Simulation summary

## Li3Pb4 intermetallic (space group P4/mmm, no. 123)
DFT-r2SCAN results
remark: with spin-orbit coupling
energy above competing phases: 47 meV/atom